Computed values

The reaction Si-O + H2O → Si-OH + H-O of one molecule with one Si-O bond in Na2Si2O5 with an amorphous structure (at one 1.57 Å bond between the attacked Si (bonded to 4 O) and the leaving O (bonded to 1 Si and 3 Na, at 119°, 119° and 120° to the bond), selected for its low transition state) was studied in r²SCAN on r²SCAN+rVV10 geometries (remark: barely checked against measurements; a learned potential made the glass; other bonds change too; probably about 0.2 eV too low, to judge by coupled cluster on molecules; the search is unsure in glasses with a metal; includes the molecule's move from another atom, where it may react more easily; the attacked bond doesn't fully break), where its activation energy relative to the molecule's lowest-energy state next to the bond equals 1.18 eV.
The etch step (*O)Si(OH)3 + H2O(g) → *OH + Si(OH)4(g) (H2O breaking the last Si-O back bond; once the site has reacted with 2 H2O) on amorphous SiO2 with a surface OH density of 4.1 nm⁻² (four-coordinate Si site, Si-O = 1.61/1.61/1.63/1.65 Å in the initial state, 1.63 Å bond dissociates, 1.45 nm² periodic cell) was studied in rev-vdW-DF2//r²SCAN+rVV10 (remark: r2SCAN+rVV10 missed its lab check on barriers; one patch of a glass that a learned potential made; one site of one small amorphous model; the surface is metastable, as it has a lower form), where its E_act (adsorbed reactants → TS) equals 1.56 eV, its relative TS energy (separated reactants = 0) equals 0.87 eV and its Ea,rev (from adsorbed products) equals 1.34 eV.
Within r²SCAN+rVV10, the reaction N-H* + Si2H6 → N-SiH3* + SiH4 on amorphous Si3N4 with 4.3×10¹⁴ cm⁻² NH2 and 4.3×10¹⁴ cm⁻² NH (slab cell with a surface area of 1.16 nm²) (remark: this method missed its lab check on barriers; a lower path may exist; its edge-sharing tetrahedra may be unusually reactive; one patch of a glass that a learned potential made; the slab has a lower form) is found to have a surface reaction barrier starting from the adsorbed state of 1.41 eV and an ETS − E(separated reactants) of 0.92 eV.
Within HSE06-D3(BJ)//r²SCAN+rVV10, the reaction SnH3* + H* → SnH2* + H2(g) (elimination from an adsorbed fragment; the group's H leaves with the other site's H) at the two atoms of one dimer (Ge-SnH3 and Ge-H) on (001)-oriented Si with an otherwise H-saturated 2×1 surface reconstruction (lateral cell size 2.36 nm²) (remark: not checked against measurements) is found to have a barrier height ΔE‡ of 1.70 eV.
Within HSE06-D3(BJ)//r²SCAN+rVV10, the reaction N-H* + Hf(NEtMe)4 → N-Hf(NEtMe)3* + HNEtMe (Hf(NEtMe)4 = tetrakis(ethylmethylamido)hafnium) on amorphous Si2N2O with surface coverages of 1.7 nm⁻² for NH2, 3.4 nm⁻² for OH and 3.4 nm⁻² for NH (slab cell with a surface area of 1.18 nm²) (remark: r2SCAN+rVV10 missed its lab check on barriers; crowded by its periodic images; its edge-sharing tetrahedra may be unusually reactive; one patch of a glass that a learned potential made; the slab has a lower form) is found to have a surface reaction barrier starting from the adsorbed state of 0.40 eV and an ETS − E(separated reactants) of -1.01 eV.
The reaction SiH2Cl* → SiH2* + Cl* (decomposition of an adsorbed fragment; the group's Cl moves to a surface Si atom that is three or more bonds from its site, and its Si atom bonds to a surface Si atom that is two bonds from its site) at the two atoms of one dimer (Si-SiH2Cl and Si-Cl) on otherwise clean Si(001) surface in its 2×1 reconstruction under −1.5% in-plane strain (lateral cell area of 2.29 nm²) was studied in r²SCAN+rVV10 (remark: this method missed its lab check on barriers; a state with two lone dangling bonds may have a lower, spin-polarized form), where its E_act equals 0.55 eV and its reverse barrier equals 1.20 eV.
Within optB88-vdW//r²SCAN+rVV10, the reaction Ru(C6H6)(chd) → Ru(C6H6)* + chd (Ru(C6H6)(chd) = (benzene)(1,3-cyclohexadiene)ruthenium) on AlN(0001) with 3/4 ML NH2 and 1/4 ML NH3 on the top-layer Al atoms (slab cell with a surface area of 1.00 nm²) (remark: r2SCAN+rVV10 missed its lab check on barriers; a lower path may exist; a spin crossing wasn't calculated; the path was followed in a higher electronic state; the polar slab has an unscreened field) is found to have a surface reaction barrier starting from the adsorbed state of 2.62 eV and an ETS − E(separated reactants) of 1.87 eV.
The etch step NF3(g) → F (on 1 Al) + NF2 (on 1 O) (NF3 breaking its N-F bond) on bare α-Al2O3(0001) (1.37 nm² cell) was studied in r²SCAN+rVV10 (remark: not checked against measurements; a lower path may exist), where its E(TS) − E(adsorbed state) equals 0.35 eV, its transition-state energy vs. reactants at infinite separation equals -0.25 eV, its reverse barrier equals 1.75 eV and its overall activation energy, taken as the largest climb from any state to a later one equals 0.35 eV.
Within ωB97M-V//r²SCAN+rVV10 with a CCSD(T) cluster correction, the reaction CH3* → CH2* + H* (decomposition of an adsorbed fragment; the group's H moves to a surface C atom that is bonded to its site) at two bonded surface atoms (Si-CH3 and bare C) on otherwise H-covered 4H-SiC(11-20) (1.07 nm² cell) (remark: r2SCAN+rVV10 missed its lab check on barriers) is found to have an E_act of 1.98 eV and a reverse barrier of 2.02 eV.
Within r²SCAN+rVV10, the reaction PCl3 → PCl2* + Cl* on amorphous HfO2 with 6.7 OH per nm² (1.19 nm² cell) (remark: this method missed its lab check on barriers; an unconfirmed saddle; one patch of a glass that a learned potential made; other bonds change too) is found to have a surface reaction barrier starting from the adsorbed state of 0.32 eV and an ETS − E(separated reactants) of -0.47 eV.
Within RPBE//r²SCAN+rVV10, the reaction Ga(CH3)3(g) + H* → Ga(CH3)2* + CH4(g) (exchange with a surface group; the molecule's C atom bonds to the surface group's H atom, and the rest of the molecule stays on the surface) at a surface P atom on H-covered InP(001)-2×2 (one H on each dimer, 1.39 nm² cell) (remark: not checked against measurements) is found to have a barrier height referenced to the adsorbed state of 0.77 eV, a saddle-point energy relative to the separated reactants of 0.78 eV and an Ea,rev (from adsorbed products) of 1.28 eV.
The etch step Cl2(g) → 2 Cl (each on 1 Ti) (Cl2 breaking its Cl-Cl bond) on clean TiN(100) surface (A = 1.16 nm² per surface cell) was studied in r²SCAN+rVV10 (remark: not checked against measurements; no saddle was found), where its activation barrier relative to the initial state equals 0.00 eV.